Within DFT-PBEsol, hexagonal TiCrAlC (titanium chromium aluminum carbide) (space group P-6m2, No. 187) (P3m1 order with 0% unlike pairs) is found to have a D_calc of 4.749 g/cm^3, a mean nearest-neighbour distance of 2.187 Å, a lattice parameter a of 2.934 Å and a length of lattice vector c of 26.06 Å.